hybrid DFT (HSE06) run on ZnGa2TiN4 (I-42m, No. 121) finished: computed bandgap = 3.97 eV
r2SCAN+rVV10 run on CdGa2SnAs4 (I-4, No. 82) finished: bulk elastic modulus = 66 GPa
r2SCAN+rVV10, with independent particles run on Ag2HgGeTeSe3 (Cm, No. 8) finished: k_film(365 nm) = 1.24, optical constant n of the film at a wavelength of 365 nm = 3.01
Boltzmann equation in r2SCAN run on PdF2 (Pa-3), temperature: 300 finished: mean phonon Γ/ω (r2SCAN, 300 K) = 1.2 %
DFT (r2SCAN) run on Ta6MnFe17Ga8 (I4mm, No. 107), (001) facet finished: surface energy = 2.50 J m-2
r2SCAN's bands fitted to HSE06's (with spin-orbit coupling) run on La3Au3BiSb3 (C2, No. 5) finished: SOC-included HSE06 gap of the input bands = 0.64 eV
hybrid DFT (HSE06) run on ordered OsTe0.75Se1.25 (P1, No. 1) finished: computed minimum direct energy gap = 0.67 eV
hybrid DFT (HSE06) run on Re2IrGaGe4 (P-4n2, No. 118) finished: computed bandgap = 1.08 eV